Computed values

CsCaMnCl6 (C2), (100)-oriented surface, 13.8 Å film by r2SCAN+rVV10 (remark: doubtful: it includes the strain energy of another functional's geometry) => surface energy 0.23 J m-2
Na5HCl4 (I4/mmm), (100)-oriented surface, 3.9 Å film by PBEsol => surface energy 0.29 J m-2